Simulation summary

Formula  Space group  Case  Functional  Remark  Calculated smallest direct gap [eV]  experiment
SnPb4S3Te2  R3m  -  r2SCAN+rVV10  -  0.559  -
AlY3La4O12  P-1  biaxial ε∥ = -2.4%, (100) plane  GGA-PBEsol  -  4.291  -
C7H4Br2O  P21/m  +3% biaxial strain in the (010) plane, other dimensions held  r2SCAN+D3(BJ)  -  2.399  -
GaSeS  P1  -  r²SCAN  -  1.170  -
tetragonal TiBaO3  P4mm  under +1.8% shear between [100] and [001]  GGA-PBEsol  -  2.275  unstrained TiBaO3 (P4mm): smallest direct gap = 3.05 eV (298 K, optical absorption)
C2H2N6O4  P21/c  at 6 GPa  BEEF-vdW  -  2.869  -
HfCa2S4  Pbam  at the lattice parameters of Sr2HfS4  LDA  -  1.457  -
Sc2InAlN4  P4mm  -  GGA-PBEsol  doubtful: the gap is so narrow that the bands may be crossed or inverted  0.336  -